Computed values

Substitutional tungsten in Ge (at the measured lattice, charge -1, spin 1/2, about D2d symmetry, nucleus: Ge with 1 W at 2.45 Å and 3 Ge at 2.45 to 2.46 Å, 2.45 Å from the atom with the most spin, mean of 4 alike) was studied in DFT-HSE06 (remark: the isotropic part lacks core polarization), where its ⁷³Ge hyperfine principal value A1 (ordered by increasing magnitude) equals 18.6 MHz, its ⁷³Ge principal hyperfine coupling constant of intermediate magnitude equals 18.8 MHz and its largest-magnitude principal value of the ⁷³Ge hyperfine tensor equals 20.0 MHz.